the gas-phase dissociative electron attachment e⁻ + CClBr2 → CBr2 + Cl⁻ | CCSD(T)//ωB97X-D3(BJ) (remark: not checked against measurements) | thermochemical threshold Eth(0 K): -0.67 eV
gas-phase dissociative electron attachment e⁻ + AlH(nBu) → AlH + nBu⁻ | B2GP-PLYP-D3(BJ)//ωB97X-D3(BJ) (remark: not checked against measurements) | thermochemical threshold Eth(0 K): 1.88 eV